First-principles data

Compound	Symmetry	Method	Magnetic moment [Bohr magnetons per atom]
hexagonal Ga2SeS	P6_3mc	rev-vdW-DF2	0.00
monoclinic NbSbO4	C2/c	DFT (r2SCAN)	0.00